First-principles data

gas-phase ion-pair dissociation e⁻ + FeF2(CO)2 → FeF(CO)2⁺ + F⁻ + e⁻
functional: PBE0-D3(BJ)//ωB97X-D3(BJ)
remark: not checked against measurements
thermochemical threshold energy at 0 K: 8.84 eV

reaction PtBr(CO)2(g) + e⁻ → PtBr(CO)(g) + CO⁺(g) + 2e⁻
functional: ωB97M-V//ωB97X-D3(BJ)
remark: not checked against measurements
thermochemical threshold energy at 0 K: 15.06 eV